DFT results

r2SCAN meta-GGA gives a complex of O substituting for Se and a vacancy on the W sublattice in 2H-tungsten diselenide (2H structure, lattice parameters fixed at measured values, net charge -2) (remark: such values missed their lab check, which had only other elements; the ground state's spin is unsure) a Se 3d binding energy shift from the defect-free crystal in the initial-state approximation, for one atom 3.4 Å from the defect centre (highest value of 3 site types at this distance) of -0.62 eV, a ΔE_B(W 4f) relative to the perfect crystal (initial state, mean of 2 atoms 3.5 Å from the defect centre) of -0.69 eV, an initial-state Se 3d core-level shift ΔE_B with respect to the perfect crystal for the atom at 4.1 Å from the defect centre of -0.52 eV, an initial-state Se 3d core-level shift ΔE_B with respect to the perfect crystal for the atom at 4.2 Å from the defect centre of -0.54 eV and a ΔE_B(W 4f) relative to the perfect crystal (initial state, mean of 2 atoms 4.3 Å from the defect centre) of -0.80 eV.